First-principles data

Crystal; Case; Theory; Remark; ²⁷Al isotropic hyperfine coupling constant [MHz]; Axial part b of the aluminum-27 hyperfine interaction (A∥ = A_iso + 2b) [MHz]
aluminum nitride; germanium-for-aluminum substitution neighboring hydrogen in an interstitial position, charge +1, spin 1/2, about Cs symmetry, nucleus: Al with 4 N at 1.87 to 1.92 Å, 4.04 Å from the atom with the most spin, mean of 2 alike; DD-PBE0 on HSE06 geometries; "this charge is never the stable one; the isotropic part lacks core polarization"; 16.9; 1.92
corundum (alumina); hafnium-for-aluminum substitution neighboring a silicon-for-aluminum substitution, charge +1, spin 1/2, about C3 symmetry, nucleus: Al with 6 O at 1.81 to 2.01 Å, 3.8 Å from the atom with the most spin, mean of 3 alike; PBEsol on HSE06 geometries; "this charge is never the stable one; the isotropic part lacks core polarization"; 12.4; 0.94